Within r2SCAN, neutral antisite Sn on the Ni sublattice (Sn(Ni)) in Y₅Ni₂Sn (space group Fmmm) (cell size N_atoms = 32) is found to have a mean outward relaxation of the nearest neighbours around the defect of 0.131 Å and a largest displacement of a host atom of 0.233 Å. Within BEEF-vdW, the (110) surface of InSn (space group I41/amd) (6.9 Å film) is found to have a density of electronic states g(E) within roughly 0.2 eV on either side of the Fermi level of 0.406 states/eV per atom. A neutral Ag vacancy (V(Ag)) (site 3 of 3) in Ag₆Zn₆Sn (space group C2/m) (cell size N_atoms = 26) was studied in PBEsol, where its density of electronic states g(E) within roughly 0.4 eV on either side of the Fermi level equals 0.290 states/eV per atom. The (110) surface of CdSnBi2 (space group I-42d) (4.7 Å film) was studied in HSE06, where its calculated energy gap equals 0.91 eV. HfZr₃Pt₄Al₂Bi₂ (space group C2) was studied in r2SCAN, where its mean Zr–neighbor distance (10 nearest neighbors) equals 3.009 Å and its mean Hf–neighbor distance (10 nearest neighbors) equals 2.999 Å. A neutral P vacancy (V(P)) (next to 3 Al and 1 In) in In₂AlP₃ (space group P2₁) (cell size N_atoms = 24) was studied in SCAN0 (remark: doubtful), where its net magnetic moment of the simulation cell (spin only) equals 0.000 μB and its maximum spin magnetic moment on a single atom equals 0.000 μB. P-site As (As(P)) in LaIrCoP₂ (space group I4̄m2) (As doping level: 10%) was studied in PBEsol, where its density of electronic states g(E) within roughly 0.4 eV on either side of the Fermi level equals 0.657 states/eV per atom. Within WC, the (110) face of Sc₂ZnGa (space group Fm3̄m) (t_film = 9.3 Å) is found to have a density of electronic states g(E) within roughly 0.2 eV on either side of the Fermi level of 0.920 states/eV per atom. Within r2SCAN, LuCd₈S₉ (space group Cm) (middle dopant pair) is found to have a shortest Lu–Lu distance of 5.955 Å. Co substituting for Cu in Cu2ZnSnS4 (space group I-42m) (1 in 8) was studied in r2SCAN, where its ΔE_sub equals 0.64 eV. Ca2Au2Mg3ZnGa2 (space group C2) was studied in r2SCAN, where its mean Zn–neighbor distance (8 nearest neighbors) equals 2.840 Å and its mean Mg–neighbor distance (8 nearest neighbors) equals 2.888 Å. Within HSE06, Ti₄Ga₂CN (space group P3̄m1) is found to have a density of electronic states g(E) within roughly 0.4 eV on either side of the Fermi level of 0.298 states/eV per atom. Within r²SCAN+D3(BJ)-ATM, Te-site Nb (Nb(Te)) in Fr₄TeO₅ (space group I4) (1 out of 4) is found to have a net magnetic moment of the simulation cell (spin only) of 1 μB. Within r2SCAN, a neutral Pt vacancy (site 1 of 4) in Mn2Pt9Pd (space group P4/mmm) (48-atom cell, from the pure elements) is found to have a ΔEf of 1.46 eV. Zn-site Ag (Ag(Zn)) (next to 3 In and 6 Sc) in ScZnIn (space group P31m) (1 out of 9) was studied in LDA (remark: doubtful: it includes the strain energy of another functional's geometry), where its ΔE_sub equals -0.04 eV. Within PBEsol, MnV₃Cr₃Ru (space group Pmmm) is found to have a density of electronic states g(E) within roughly 0.4 eV on either side of the Fermi level of 0.768 states/eV per atom, a Voigt–Reuss–Hill shear modulus of 122.3 GPa, an E_VRH of 318.0 GPa, a max. Γ phonon freq. (computed cell) of 332.9 1/cm, a ν_VRH of 0.300 and a longitudinal acoustic velocity (polycrystalline average) of 7.273 km s⁻¹. Sc2FePt (space group P4/mmm) was studied in r2SCAN, where its formation energy from the elements equals -0.65 eV/atom. The (101̄0) face of Ti₆ZnTe₂ (space group P6̄2m) (t_film = 6.1 Å) was studied in r²SCAN+rVV10+SOC, where its density of electronic states g(E) within roughly 0.2 eV on either side of the Fermi level equals 1.568 states/eV per atom. Within r2SCAN, a neutral Pt vacancy (V(Pt)) (site 1 of 5) in MgHfPt₁₄ (space group P4/mmm) (cell size N_atoms = 32) is found to have a mean outward relaxation of the nearest neighbours around the defect of -0.040 Å and a largest displacement of a host atom of 0.069 Å. Ti₄Co₇Ge₆ (space group Im3̄m) was studied in optB88-vdW, where its density of electronic states g(E) within roughly 0.4 eV on either side of the Fermi level equals 0.800 states/eV per atom. Within HSE06, Sn-site Sb (Sb(Sn)) in Pb₃SnSe₂Te₂ (space group P4mm) (1 out of 4) (remark: doubtful: it includes the strain energy of another functional's geometry) is found to have a ΔE_sub of 1.03 eV. Within HSE06, the (101) surface of Mg2Au3Bi (space group P4/mmm) (15.8 Å film) is found to have a density of electronic states g(E) within roughly 0.2 eV on either side of the Fermi level of 0.334 states/eV per atom. Pb-site Ru (Ru(Pb)) in α-PbO (1 out of 16) was studied in r²SCAN+rVV10, where its net magnetic moment of the simulation cell (spin only) equals 2.005 μB. The (001) surface of PbO2 (space group Pnnm) (8.5 Å film) was studied in HSE06 (remark: doubtful: it includes the strain energy of another functional's geometry), where its γ_surf equals 1.30 J m-2. A sheet of Sn3S4Se2 (space group R3) (1 layer) was studied in LDA, where its cleavage energy Ecl equals 0.30 J m-2. Within BLYP, Na₃LiS₄ (space group C222) (remark: doubtful: it includes the strain energy of another functional's geometry) is found to have a mixing energy relative to LiS and NaS in the I4/mmm structure of 17.21 meV per atom. Se substituting for Te in K2TeS3 (space group P21/c) (1 in 4) was studied in HSE06, where its calculated widest band gap in the vicinity of the Fermi level equals 3.250 eV and its calculated HOMO-LUMO gap equals 3.250 eV. Within LDA, the (100) face of LaCuZnGa₂ (space group I4̄m2) (t_film = 6.4 Å) (remark: doubtful: it includes the strain energy of another functional's geometry) is found to have a γ_surf of 1.47 J m-2. Within PBEsol+SOC, the (100) surface of NdRh2Ge2 (space group I4/mmm) (4.1 Å film) is found to have a density of electronic states g(E) within roughly 0.2 eV on either side of the Fermi level of 2.963 states/eV per atom, a maximum spin magnetic moment on a single atom of 3.135 μB and a highest atom-resolved orbital moment mL in absolute value of 4.087 μB. A neutral Ag vacancy (V(Ag)) (site 1 of 2) in Y₄Ag₃Ga (space group R3̄m) (cell size N_atoms = 32) was studied in r²SCAN+D3(BJ), where its density of electronic states g(E) within roughly 0.4 eV on either side of the Fermi level equals 0.746 states/eV per atom. Within B1WC, Ag4Hg2Sn2SeS7 (space group P1) (remark: doubtful: it includes the strain energy of another functional's geometry) is found to have a mixing energy relative to Ag₂HgSnSe₄ and Ag₂HgSnS₄ in the Pmn21 structure of -0.750 meV per atom. The (100) face of Fe₂Co₅Ge (space group Pbam) (t_film = 9.7 Å) was studied in PBEsol, where its density of electronic states g(E) within roughly 0.2 eV on either side of the Fermi level equals 0.943 states/eV per atom, its spin polarization ratio near the Fermi energy equals -36.87 % and its maximum spin magnetic moment on a single atom equals 2.928 μB.